First-principles data

| formula | symmetry | case | theory | remark | substitution energy E_sub [eV] |
|---|---|---|---|---|---|
| YNiB4 | I4/mmm | C substituting for B (3-fold site), 1 in 16 | hybrid DFT (HSE06) | doubtful: it includes the strain energy of another functional's geometry | 0.94 |
| intermetallic MgCuIn₄ | I4/mcm | Ag-for-Cu substitution (AgCu), substituted fraction x = 1/4 | SCAN+rVV10 | doubtful: it includes the strain energy of another functional's geometry | -0.15 |
| ordered HfSe₁.₇₅Te₀.₂₅ | P3m1 | As-for-Se substitution (AsSe) (site 6 of 7), substituted fraction x = 1/21 | rVV10 | - | 1.94 |
| magnesium hafnium zirconium nitride Mg₂HfZrN₄ | P2/m | Y-for-Zr substitution (YZr), substituted fraction x = 1/4 | DFT (r2SCAN) | - | 2.35 |
| zirconium aluminum antimonide Zr₅AlSb₃ | P6₃/mcm | Sn-for-Al substitution (SnAl), substituted fraction x = 1/4 | DFT (r2SCAN) | - | 0.28 |
| hafnium nickel silicide HfNiSi₂ | P4/nmm | Zn-for-Ni substitution (ZnNi), substituted fraction x = 1/8 | MACE-MPA-0 (machine-learned potential) | - | 0.87 |
| Nb₈Na₃K₃P₅O₃₅ | R32 | Cl-for-O substitution (ClO) (site 6 of 7), substituted fraction x = 1/35 | hybrid DFT (HSE06) | doubtful: it includes the strain energy of another functional's geometry | 3.93 |
| molybdenite (MoS₂) | P6₃/mmc | Zn-for-Mo substitution (ZnMo), substituted fraction x = 1/18 | r2SCAN+D3(BJ) | - | 5.38 |
| AlZr₃C₂ MAX phase | P6₃/mmc | Ta-for-Zr substitution (TaZr) (3-fold site), substituted fraction x = 1/24 | PET-OMAD-S (machine-learned potential) | - | 0.04 |
| intermetallic RuIr₂NiAl₄ | P4mm | Pt-for-Ir substitution (PtIr) (14-fold site), substituted fraction x = 1/8 | DFT-PBEsol | - | 0.16 |
| Ga2Al2AsSb3 | Pm | Ge substituting for Ga (site 4 of 4), 1 in 8 | AM05 | doubtful: it includes the strain energy of another functional's geometry | 0.89 |
| intermetallic Ca₃La₃Pd₄ | C2 | Pt-for-Pd substitution (PtPd) (site 1 of 3), substituted fraction x = 1/12 | DFT-PBEsol | - | -0.65 |
| HfTaV2Ge2 | P4mm | Ti substituting for Hf, 1 in 4 | DFT (LDA) | doubtful: it includes the strain energy of another functional's geometry | 0.15 |
| cubic TiS₂ | Fd3̄m | Rh-for-Ti substitution (RhTi), substituted fraction x = 1/16 | DFT-PBEsol | doubtful | 3.05 |
| MgCdSe2 | P3m1 | As substituting for Se (site 5 of 6), 1 in 24 | DFT (r2SCAN) | - | 3.16 |
| GaIn₃As₂Sb₂ | Pmm2 | Al-for-In substitution (AlIn) (site 2 of 2), substituted fraction x = 1/12 | hybrid DFT (HSE06) | doubtful: it includes the strain energy of another functional's geometry | -0.30 |
| intermetallic NbAu₂ | P6/mmm | Ga-for-Nb substitution (GaNb), substituted fraction x = 1/9 | DFT-PBEsol | doubtful | 1.10 |
| tin oxide Sn₃O₄ | P2₁/c | Ag-for-Sn substitution (AgSn) (3-fold site), substituted fraction x = 1/12 | r2SCAN+rVV10 | - | 3.54 |
| ordered PtSe₁.₈Te₀.₂ | P1 | Nb-for-Pt substitution (NbPt) (site 5 of 5), substituted fraction x = 1/10 | DFT (r2SCAN) | doubtful: it includes the strain energy of another functional's geometry | -0.59 |
| zinc tin selenide Zn₂SnSe₄ | I4̄2m | Sb-for-Sn substitution (SbSn), substituted fraction x = 1/5 | SevenNet-l3i5 (machine-learned potential) | - | 0.76 |
| Fe2CoAl4 | I4/mmm | Sn substituting for Al, 1 in 16 | optPBE-vdW | doubtful: it includes the strain energy of another functional's geometry | 1.21 |
| intermetallic Ti₂In₅ | P4/mbm | Sn-for-Ti substitution (SnTi), substituted fraction x = 1/8 | DFT-PBEsol | - | 1.49 |
| barium vanadium nitride Ba₂VN₃ | Cmce | Ge-for-N substitution (Ge_N) (site 2 of 3), substituted fraction x = 1/12 | DFT (r2SCAN) | - | 3.20 |
| intermetallic NbMo₇ | P4/mmm | Ta-for-Nb substitution (TaNb), substituted fraction x = 1/4 | r2SCAN+SOC | doubtful: it includes the strain energy of another functional's geometry | -0.15 |